Simulation summary

r²SCAN+rVV10 run on BaO3(100) slab in Aea2 finished: surface energy = 0.6 J/m²